Simulation summary

rev-vdW-DF2 run on alpha-cristobalite germanium dioxide, -1.5% biaxial strain in (100), no Poisson relaxation finished: elastic strain energy = 1.338 meV atom⁻¹, average in-plane stress (tensile positive) = -1.016 GPa
r²SCAN+D3(BJ) run on AsCd₂HgI₃ (Pm, monoclinic) (remark: doubtful: it includes the strain energy of another functional's geometry) finished: ΔEf = -0.59 eV atom⁻¹
optB88-vdW run on GaIn₂Nb₃Ru₆ (Immm, orthorhombic) (remark: doubtful: it includes the strain energy of another functional's geometry) finished: ΔEf = -0.28 eV atom⁻¹
DFT-PBEsol run on CdHg4Se3Te2 (Imm2) finished: minimum optical phonon frequency ω_min at the Γ point (imaginary modes negative) = 16.53 cm-1
DFT-HSE06 run on LiSr2AuO4 (P4/mmm) finished: bulk modulus B0 = 96 GPa
DFT (LDA) run on CsInBiH (P3m1) finished: minimum optical phonon frequency ω_min at the Γ point (imaginary modes negative) = 57.56 cm-1
DFT-PBEsol run on AgCNS (Pnnm, orthorhombic), -0.75% biaxial strain parallel to (001) finished: elastic strain energy = 0.183 meV atom⁻¹, average in-plane stress (tensile positive) = -0.203 GPa
DFT-HSE06 run on Be₅Ti (P6/mmm, hexagonal), lattice parameters set to Be₅Hf values finished: calculated Eg = 0.00 eV